NbCu2 (Fd-3m) was studied in hybrid DFT (HSE06), where its magnetic moment equals 0.54 μ_B/atom. Experimentally, unstrained Ni3Al (L12, Pm-3m) has a saturation moment per atom of 0.0575 μB. Within AM05, gamma′-Ni3Al (Pm-3m, #221) ((001) in-plane biaxial strain of +1%) is found to have a magnetic moment of 0.17 μ_B/atom. Within PBEsol+SOC, CrAl (Pm-3m, #221) (remark: not the ground state) is found to have a magnetic moment of 1.33 μ_B/atom. Within DFT-PBEsol, GdAgOSe (P4/nmm, #129) is found to have a magnetic moment of 1.75 μ_B/atom. Au3Ni4 (C2/m, #12) (FM ordering) was studied in AM05, where its magnetic moment equals 0.25 μ_B/atom. Within DFT (r2SCAN), Y4Co3Zn (Pmm2, #25) ((010) in-plane biaxial strain of -1%) (remark: doubtful: it relaxed to a cell whose proportions differ from the given one's by over 8%) is found to have a magnetic moment of 0.22 μ_B/atom. Measurements on unstrained Mn4N (Pm-3m) find a saturation moment per atom of 0.192 μB (0 K). Mn4N (Pm-3m, #221) (-0.8% axial strain in the [111] direction) was studied in hybrid DFT (HSE06), where its magnetic moment equals 3.07 μ_B/atom. Within DFT (LDA), Ti4CoPt (P4/mmm, #123) is found to have a magnetic moment of 0.00 μ_B/atom.